Simulation summary

1. a-Al2O3 with OH coverage of 7.2 nm⁻², surface Al atom (bonded to 4 O, and to O of the adsorbate; 1.1 Å below the adsorbate-free surface's top heavy atom) beside intact adsorbed Hf(MeCp)2Me(OMe), coverage 0.45 per nm²: r2SCAN+rVV10 (remark: one small patch, and a learned potential made the glass; the surface is metastable, as it has a lower form; a bond of the surface opens) minimum Al–O bond length 1.78 Å, max. Al-O bond distance 1.96 Å, surface–adsorbate Al–O bond length 1.87 Å